Computed values

Task: estimate the DFT (PBEsol) result for Pd2AgAl (P4/mmm).
Answer: ΔH_f -0.61 eV per atom

Task: estimate the hybrid DFT (HSE06) result for La2PtAu (R-3m).
Answer: cell volume per atom 28.9 A^3/atom